First-principles data

rVV10 predicts that selenium incorporated on the tellurium sublattice (Se$_{\mathrm{Te}}$) in Te$_{2}$Zr$_{3}$ (I4/mmm) (substitution level 1/10) has a N(E) within ~0.4 eV of E$_{F}$ of 0.765 states/eV per atom.

DFT (r2SCAN) gives the (110) surface of Mg5PdCu4 (P4/mmm) (8.8 Å film) a mean distance to the closest neighbouring atom of 2.624 Å, a vertical distance between the film's topmost and bottommost nuclei of 7.374 Å and a closest atom–atom distance of 2.570 Å.

DFT (r2SCAN) predicts that the (11-20) face of Ge$_{4}$S$_{4}$SnTe (R3m) (3.9-Å-thick slab) has a CBM depth below vacuum of 3.82 eV.

r2SCAN+SOC predicts that the (11-20) face of C$_{2}$GeNb$_{4}$Sb (P-6m2) (4.9-Å-thick slab) has a N(E) within ~0.2 eV of E$_{F}$ of 0.501 states/eV per atom.